[r2SCAN+U shifted to the HSE06 gap] CsTiF4 (space group No. 129): refractive index extrapolated to infinite wavelength = 1.53, high-frequency dielectric constant ε∞ = 2.34, refractive index at 589 nm = 1.54, optical birefringence (λ → ∞) = 0.047, double refraction for 589 nm light = 0.049, Abbe value = 66
[DFT-r2SCAN] Sc6Mn2Sn (space group No. 71): elastic constant C11 = 109 GPa, elastic constant C12 = 36.6 GPa, elastic constant C13 = 48.8 GPa, elastic constant C22 = 99.2 GPa, elastic constant C23 = 41.6 GPa, elastic constant C33 = 99.1 GPa
[r2SCAN+rVV10] CsRbPuBr6 (space group No. 163): μ_Pu = 4.00 μ_B, μ_Br = -0.03 μ_B
[DFT-r2SCAN] Zr3Zn4Ga2 (space group No. 12): compression modulus = 120 GPa
[DFT-r2SCAN] Ba3Sc2H2O5 (space group I4/mmm): E_form = -2.79 eV atom⁻¹
[r2SCAN+U] monoclinic Fe2(SO4)3: mean Bader effective charge QB of Fe = 2.10 e, mean Bader effective charge QB of S = 4.15 e, mean Bader effective charge QB of O = -1.39 e
[DFT-r2SCAN] LaRh4In6 (space group No. 121): La 5d PDOS at EF (states/eV/La atom) = 0.50, La 4f PDOS at EF (states/eV/La atom) = 0.12, Rh 4d PDOS at EF (states/eV/Rh atom) = 0.42, In 5s PDOS at EF (states/eV/In atom) = 0.044, In 5p PDOS at EF (states/eV/In atom) = 0.48
[r2SCAN+U shifted to the HSE06 gap] Sr11LaFe6Mo6O36 (space group No. 1): calculated absorption edge offset above Eg = 0.61 eV, E_onset (direct absorption, α = 10/μm) = 1.56 eV, α at 589 nm (direct transitions only) = 13 per μm, ideal PCE at 0.5 μm absorber thickness (direct transitions only) = 15.0 %